DFT results

## GeHfO$_{4}$ (space group Cmmm)
PBE results
effective mass of electrons: 0.32 m0

## indium monosulfide (space group C2/m)
r²SCAN+rVV10 results
effective mass of electrons: 0.31 m0
experimental value: InS (orthorhombic, Pnnm): electron mass 0.4 m_e

## ordered Ge$_{0.5}$Si$_{2.5}$N$_{4}$ (space group Pm), uniaxial [100] strain of -2%
GFN1-xTB (tight binding) results
effective mass of electrons: 0.83 m0

## ordered GeS$_{0.25}$Se$_{0.25}$Te$_{0.5}$ (space group Pm)
rev-vdW-DF2 results
effective mass of electrons: 0.22 m0

## indium niobate (space group P$\bar{4}$m2), at p = 2 GPa
PBE results
effective mass of electrons: 0.68 m0

## CuBS$_{2}$ (space group I$\bar{4}$2d), biaxially strained by +2.4% in the (001) plane
GLLB-SC results
effective mass of electrons: 0.42 m0

## ordered KSn$_{0.5}$Ge$_{0.5}$Cl$_{3}$ (space group Pm), biaxially strained by +1.5% in the (100) plane
LDA results
effective mass of electrons: 0.84 m0

## PbGe$_{2}$SiO$_{8}$ (space group C2), uniaxial [100] strain of -0.5%
PBE results
effective mass of electrons: 0.68 m0

## TlO$_{4}$Cl (space group F$\bar{4}$3m), biaxially strained by +0.75% in the (110) plane
LDA results
remark: doubtful
effective mass of electrons: 0.73 m0

## SnPbSSe (space group R3m)
r2SCAN results
remark: doubtful: the gap is so narrow that the bands may be inverted
effective mass of electrons: 0.17 m0

## NaNbSe$_{2}$ (space group P6$_{3}$/mmc), biaxially strained by -1.2% in the (0001) plane
PBE results
effective mass of electrons: 0.48 m0

## α-germanium monosulfide, biaxially strained by -2.4% in the (100) plane
GLLB-SC results
effective mass of electrons: 0.26 m0